4H-carborundum, O(C)-S(C) complex, lowest-energy configuration for each charge state; DD-r2SCAN (remark: its two charges lie on unlike sites or axes; not checked against measurements); (+1/0) thermodynamic transition level above the valence band edge: 3.07 eV; d(E_T − E_V)/dp, +1/0 level: 20 meV/GPa; pressure derivative of the (+1/0) level depth below the conduction-band minimum: -17 meV/GPa